According to DD-PBE0 on HSE06 geometries, the point defect Bi_{In} in cubic In₂O₃ (charge +1, spin 1/2, on the In site with 6 O at a mean 2.19 Å, about C2 symmetry, nucleus: O with 3 In at 2.17 to 2.26 Å and 1 Bi at 2.23 Å, 2.23 Å from the atom with the most spin, mean of 2 alike) (remark: the sign means little, as η is near 1) has a quadrupole coupling eQVzz/h of ¹⁷O of -2.49 MHz.

According to HSE06 ΔSCF on r2SCAN+rVV10 geometries, an N atom (bonded to 2 C, and to Al of the surface) of intact adsorbed pyridine on clean α-Al₂O₃(11̄02) (adsorption density 0.82 nm⁻²) (remark: not checked against measurements) has a core-level N 1s binding-energy shift (relative to N bonded to 2 C in gaseous pyridine) of 1.01 eV.

According to rev-vdW-DF2, XeF₂ on the (0001) surface of θ-TaN with a full NH layer in the positions of the next N (coverage 1.12 per nm², reacted: split into Xe (unbound) and 2 × HF (with H from the surface, unbound), 2 Xe-F bonds opened) (remark: not checked against measurements; an idealized termination) has a reactive adsorption energy from the gas (negative if exothermic) of -3.47 eV.

At the r2SCAN with HSE06 band edges level, Se on O's site in Pb2ZrTiO6 (space group R3m) (on the 9b site with 1 Ti + 1 Zr neighbours at a mean 2.05 Å, in the growth that favours it most, with chemical potentials relative to the elements of -0.32 eV for Se and -1.47 eV for O) (remark: a lower state may be missing; not checked against measurements) shows a formation energy with Fermi level in mid gap of 3.31 eV.

According to r2SCAN+rVV10, a gain peak (mostly the rock of CH3 bonded to N; the lower in wavenumber of 2 such) in the infrared difference spectrum (after less before, reacting groups only, field normal to the surface, 20 cm-1 line width) of the step Si-H* + HfCp(NMe2)3 → Si-Hf(C5H5)(NMe2)2* + HNMe2 on Si(100)-(2×1), with one H on each dimer atom (1.2 nm² cell) (remark: not checked against measurements; the product may have lower forms) has an infrared intensity gained (per cell, as that of one line of the same height) of 2.1 km/mol.

According to r2SCAN+rVV10, a single Sn adatom on bare C54-TiSi2(001) (no chemical reaction with the support) (remark: this method missed its lab check; the thin slab distorts; the surface is metastable, as it has a lower form) has a binding energy against the free atom (positive if bound) of 4.11 eV.

According to HISS, interstitial O in amorphous InGaZnO4 of low density (5.24 g/cm³) (at a site where it rests at charge 0 as a peroxide ion, with O bonded to Ga at 1.89 Å, Zn at 2.11 Å, and O bonded to Ga at 1.93 Å, Zn at 2.18 Å, Fermi level at the conduction band minimum, against ½O2) (remark: a learned potential made the glass; not checked against measurements, and a related check on crystals missed; one site in one model; includes a lasting rearrangement of the glass) has a formation energy (charge -2) of -2.28 eV.

According to r2SCAN+rVV10, Sc-doped SrZrO₃ perovskite with 1 Sc on Zr sites and 1 interstitial hydrogen per 8 f.u. (lowest-energy configuration found, zero stress, space group P1) (remark: not checked against measurements) has a share of O in the valence band edge of 0.94, a share of Zr in the conduction band edge of 0.85, a share of O in the conduction band edge of 0.07 and a share of Sr in the conduction band edge of 0.07.

At the ωB97M-V//ωB97X-D3(BJ) level, the gas-phase cleavage of SiF₃(NiPr₂)⁺ into SiF₃ and the rearranged NiPr₂⁺ cation (remark: not checked against measurements) shows a dissociation energy at 0 K of 0.69 eV.

According to r2SCAN, the point defect Auᵢ in WC (space group P6̄m2) (remark: not checked against measurements; it pushes an atom of C off its site) has a solution energy (against bulk Au) of 13.70 eV.

According to ωB97M-V/SMD//B3LYP-D4, the third transition state in the aqueous cleavage of the Si-Ge bond of Si(GeH3)(OH)F-GeH3 (a cluster model of SiGe) by HF2⁻ (3 further explicit waters, etchant at 1 mol/L, associative path; at this point: H transfer) has an intrinsic atomic orbital charge on the central Si of 1.62 e and an intrinsic atomic orbital charge on the leaving Ge of -0.14 e.

According to r2SCAN, substitutional Mg on the Si site at the C core of the basal 30° Shockley partial dislocation in SiC (space group P6₃mc) (4H polytype, Burgers vector 1/3⟨1-100⟩, line along ⟨11-20⟩, glide plane (0001), core structure: glide set, with its core atoms paired along the line, one defect per 12.3 Å of line) has a distance from Mg to its nearest atom (at the core, charge -1) of 2.07 Å, a Löwdin charge of Mg (at the core, charge -1) of 1.55 e, a Hirshfeld moment of Mg (at the core, charge -1) of 0.05 μB, a distance of its best site from the core's centre (charge -1) of 1.5 Å and an excess Voronoi volume of its best site in the clean core (charge -1) of 11.6 %.

At the binary-encounter-Bethe (BEB) theory on Hartree-Fock orbitals with an ωB97M-V threshold level, gaseous dmap (name: 1-dimethylamino-2-propoxyl radical) (remark: not checked against measurements) shows a total electron-impact ionization cross section at 10 eV of 0.234 Å², a total electron-impact ionization cross section at 12 eV of 0.645 Å² and a total electron-impact ionization cross section at 15 eV of 1.58 Å².

At the PBEsol ΔSCF on r2SCAN+rVV10 geometries level, a Mo atom (bonded to 6 F, and to O of the surface) of intact adsorbed MoF6 on fluorinated monoclinic HfO2(001), with 7.6 bridging F per nm² (coverage 0.95 per nm²) (remark: its lab check passed, but had no case like this; one of several forms of this termination; the surface is metastable, as it has a lower form; partly dissociated, with a bond stretched by over 18%; its calibration, in a metal, may not carry over; at best metastable, as a reacted form is lower; less sure, as electrons probably drifted into a level that the hole pulls down; functionals disagree widely; less sure for a transition metal in a compound) shows a core-level Mo 3d5/2 binding energy (from the vacuum level of the adsorbate-free surface, calibrated to one measured line) of 240.43 eV.

According to PBE0-D3(BJ)//ωB97X-D3(BJ), the product complex of the gas-phase protolysis InCp + CH3SH → In(CH3S) + CpH (total electron spin 0) (remark: not checked against measurements) has an enthalpy at 298 K relative to the separated reactants of 11.9 kJ/mol.

According to PBEsol on rescaled r2SCAN geometries, diffusion of interstitial sulfur in WN (space group Pm3̄m) (at the energy minimum S displaces one N atom and sits on its lattice site) (remark: not checked against measurements; the lowest interstitial has a host atom off its site, which may take a high barrier to reach; in the undisturbed crystal it would dissolve less, bind to vacancies more strongly and perhaps move faster; a lower path may have been missed) has a migration barrier for diffusion in three dimensions (without zero-point energy) of 4.18 eV and a migration barrier for diffusion in three dimensions (with zero-point energy from r2SCAN) of 4.16 eV.